Calculated properties

Compound, Space group, Theory, Energy ħω_pl of the lowest plasma resonance (highest-conductivity or mean polarisation) [eV]
MgGaAl, I4_1/amd, "r2SCAN, for the best-conducting or the mean polarisation", 14.23